First-principles data

crystal & symmetry & case & theory & remark & result & expt. \\
\hline
CrTaS₄ & P6̄m2, No. 187 & constrained to the CrTaSe₄ lattice & DFT-PBE & - & theoretical band gap 0.00 eV & - \\
GeSiO₄ & Cmmm, No. 65 & (100) biaxial strain, ε = +1% & DFT-PBEsol & - & volume 8.8 Å³ per atom & - \\
MoAlN & P4/nmm, No. 129 & - & DFT-r2SCAN & doubtful: it includes the strain energy of another functional's geometry & formation energy -0.21 eV per atom & - \\
BaBiO2Br & I4mm & +1% uniaxial strain along [110] & DFT-PBEsol & - & lattice constant a 4.077 Å; lattice constant c 13.46 Å; density 6.802 g/cm³; mean distance to the nearest neighbour 2.548 Å; shortest distance from Bi to its first shell of neighbours 2.247 Å; longest distance from Bi to its first shell of neighbours 2.247 Å & - \\
TiReS₄ & P6̄m2, No. 187 & at a pressure of 6 GPa & revPBE & - & density of states within about 0.2 eV of the Fermi level 0.756 states/eV per atom & - \\
alpha-WSi₂ & - & - & DFT-r2SCAN & - & lowest optical phonon at the zone centre (negative if imaginary) 268.3 cm⁻¹ & - \\
Ti₂CSn MAX phase & - & - & DFT-r2SCAN & - & density of states within about 0.2 eV of the Fermi level 0.437 states/eV per atom & - \\
HfGeSi₂O₈ & I4̄m2, No. 119 & constrained to the HfSnSi₂O₈ lattice & DFT-PBE & - & theoretical smallest direct gap 0.816 eV & - \\
PbGeCTe & R3m & - & rev-vdW-DF2 & - & formation energy 0.34 eV per atom & - \\
HfTiGe2 & Pmma & - & MACE-MPA-0 (machine-learned potential) & - & lowest optical phonon at the zone centre (negative if imaginary) 28.25 cm⁻¹ & - \\
Ag₂SnF₆ & P3̄1m, No. 162 & - & DFT-PBE & without LO-TO splitting & highest zone-center phonon 510 cm⁻¹ & - \\
TaTi₂C₃ & Immm, No. 71 & sheared by +6.75% between the [001] and [100] axes & DFT-PBE & - & density of states within about 0.2 eV of the Fermi level 0.277 states/eV per atom; energy relative to the unstrained cell 34.67 meV/atom; shear stress 15.77 GPa & - \\
TiPtS₂Se₂ & P3̄m1, No. 164 & - & r²SCAN+rVV10 & doubtful: so small a gap may close between the k-points & theoretical band gap 0.02 eV & - \\
Y₂S₂Se & P3̄m1, No. 164 & - & PBE+D3(BJ) & - & electron effective mass 0.92 electron masses & - \\
PbB2GeO6 & R-3 & -1.5% biaxial strain in the (0001) plane & HSE06@PBE & - & theoretical band gap 5.29 eV & - \\
Pd & - & - & DFT-PBEsol & - & density of states within about 0.2 eV of the Fermi level 2.131 states/eV per atom; mean Fermi velocity 2.935 10⁵ m/s; shear modulus (Hill average) 58.22 GPa; Young's modulus (Hill average) 159.6 GPa; elastic constant C11 248.4 GPa; elastic constant C12 183.5 GPa & shear modulus = 43.44 GPa (fcc (A1)), Young's modulus = 123 GPa (polycrystal, 293 K), C11 = 227 GPa (single crystal), C12 = 176.04 GPa (single crystal, 300 K) \\